DFT results

When Re2N3F3 in C2, #5 (uniaxial strain ε = -0.75% along [001]) is calculated with rev-vdW-DF2, the calculated band gap is 0.00 eV.

We ran PBEsol on hafnium oxide in P42/nmc, #137 (biaxial ε∥ = -1.2%, (001) plane) and found that its strain normal to the (001) plane is 0.546 %.

When NbVP2 in Imm2 (-1.5% biaxial strain in the (001) plane) is calculated with SevenNet-0 (machine-learned potential), the energy relative to the unstrained cell is 5.732 meV/atom and the mean in-plane stress, positive in tension is -4.092 GPa.

We ran PBE0@PBE on Ge3Si3N8 in Imm2 (+1.5% uniaxial strain along [100]) and found that its calculated band gap is 3.89 eV.

When HfVO4 in I41md is calculated with PBE, the elastic constant C13 is 136.0 GPa, the elastic constant C33 is 434.9 GPa, the elastic constant C44 is 103.8 GPa, the Poisson's ratio (Hill average) is 0.293, the longitudinal speed of sound in a polycrystal is 6.848 km/s and the transverse speed of sound in a polycrystal is 3.702 km/s.

We ran PBE on PbSiGe2 in P3m1, #156 (biaxial ε∥ = -1.5%, (0001) plane) and found that its lattice constant a is 4.136 Å, its lattice constant c is 7.152 Å, its density is 5.964 g/cm³, its mean distance to the nearest neighbour is 2.503 Å, its shortest distance from Pb to its first shell of neighbours is 2.678 Å and its longest distance from Pb to its first shell of neighbours is 2.787 Å.

When WTeS6 in P4/mmm, #123 is calculated with PBEsol, the formation energy is 0.44 eV/atom.

When D019 Ti3Sn in P63/mmc, #194 is calculated with r2SCAN, the volume is 17.9 Å³/atom.

When WZ indium arsenide (uniaxial strain ε = -2% along [1-100]) is calculated with PET-OMAD-S (machine-learned potential), the lowest optical phonon at the zone centre (negative if imaginary) is 38.03 cm⁻¹.

When BaSrRu2O6 in Amm2, #38 (biaxial ε∥ = +0.75%, (100) plane) is calculated with MACE-MPA-0 (machine-learned potential), the energy relative to the unstrained cell is 1.087 meV/atom and the mean in-plane stress, positive in tension is 1.761 GPa.

We ran PBEsol on ordered MnTe0.75Se0.25 in R-3m, #166 (uniaxial strain ε = +0.75% along [0001]) and found that its lattice constant a is 7.874 Å, its lattice constant c is 9.717 Å, its density is 6.508 g/cm³, its mean distance to the nearest neighbour is 2.791 Å, its shortest distance from Te to its first shell of neighbours is 2.791 Å and its longest distance from Te to its first shell of neighbours is 2.791 Å.

We ran PBE on ordered Ta0.5Nb0.5 in Pm-3m, #221 and found that its volume is 18.2 Å³/atom.